formula & symmetry & functional & Ga root mean square displacement (1D RMSD) at 298 K [Å] & P root mean square displacement (1D RMSD) at 298 K [Å] \\
\hline
GaP & P42/mnm & r²SCAN & 0.088 & 0.084 \\